NaCuHgHfO4 in P2/c was studied in HSE06 hybrid DFT, where its formation energy equals -1.9 eV per atom.
Within HSE06 hybrid DFT, CsCoGaRuO6 in C2221 is found to have a theoretical least direct gap of 2.56 eV.
a Cs2Sr2Ta3O10(001) slab in I4/mmm was studied in r²SCAN+rVV10, where its work function equals 2.2 eV.
Within r2SCAN meta-GGA, LuGe in P-62m is found to have a magnetic moment of 0.0 μB per atom.
Within r2SCAN meta-GGA, Sn3Ta7O20 in C2/c is found to have a bulk modulus of 132 GPa.
YZnF5 in C2/c was studied in PBE0, where its theoretical band gap equals 8.5 eV.
Be2TaN3 in Cmc21 was studied in r2SCAN meta-GGA, where its electronic permittivity by r2SCAN equals 6.16.
pyrochlore La2Hf2O7 in Fd-3m was studied in HSEsol, where its magnetic moment equals 0.0 μB per atom.